## LaNi2Ag3 (P6/mmm), Al substituting for Ni, 1 in 12
DFT-PBEsol results
ΔE<sub>sub</sub>: -0.65 eV